SrNb₆Sn₆ (P6/mmm, no. 191), neutral Nb monovacancy, 26-atom simulation cell by r2SCAN-L → density of states N(E) averaged over approximately E_F ± 0.4 eV 0.704 states/eV per atom
PdAl (P2₁3, no. 198), Ru-for-Pd substitution, site fraction 1/16 by r2SCAN+SOC → density of states N(E) averaged over approximately E_F ± 0.4 eV 0.332 states/eV per atom
MgIr3 (I4/mmm), neutral Ir vacancy (site 1 of 2), 32-atom cell by HSE06 hybrid DFT → density of states N(E) averaged over approximately E_F ± 0.4 eV 0.584 states/eV per atom
Ba₂S (P4/nmm, no. 129), neutral interstitial N, 24-atom simulation cell by r2SCAN meta-GGA → density of states N(E) averaged over approximately E_F ± 0.4 eV 0.689 states/eV per atom
Ti₅Ru₆Zn (Immm, no. 71) by r2SCAN meta-GGA → density of states N(E) averaged over approximately E_F ± 0.4 eV 0.489 states/eV per atom
1T-ZrTe₂ (P3̄m1, no. 164), Ca-for-Zr substitution, site fraction 1/9 by rVV10 (remark: doubtful) → density of states N(E) averaged over approximately E_F ± 0.4 eV 0.321 states/eV per atom
SrAu₃Ag₂ (P6/mmm, no. 191), Cu-for-Au substitution, site fraction 1/18 by BEEF-vdW → density of states N(E) averaged over approximately E_F ± 0.4 eV 0.385 states/eV per atom
SrLa2Ir6Si6 (Fmmm) by DFT (PBEsol) (remark: doubtful: it relaxed to a cell whose proportions differ from the given one's by over 8%) → density of states N(E) averaged over approximately E_F ± 0.4 eV 0.353 states/eV per atom, mixing enthalpy with respect to I4/mmm SrIr₂Si₂ and I4/mmm LaIr₂Si₂ 0.122 meV/atom
IrCoCu₂Al₆ (P3m1, no. 156) by HSE06 hybrid DFT → density of states N(E) averaged over approximately E_F ± 0.4 eV 0.207 states/eV per atom
CaAg₂Cu₉ (C2/m, no. 12), neutral Cu monovacancy (site 2 of 3), 36-atom simulation cell by r2SCAN meta-GGA → density of states N(E) averaged over approximately E_F ± 0.4 eV 0.309 states/eV per atom
4Hb-TaS2 (P63/mmc), Sb substituting for S (site 1 of 2), 1 in 24 by r2SCAN+D3(BJ)-ATM+SOC → density of states N(E) averaged over approximately E_F ± 0.4 eV 0.495 states/eV per atom
Ti₃Ir₂NiInAl₂ (Amm2, no. 38), neutral Ni-on-Ir antisite, 27-atom simulation cell by HSE06 hybrid DFT → density of states N(E) averaged over approximately E_F ± 0.4 eV 0.255 states/eV per atom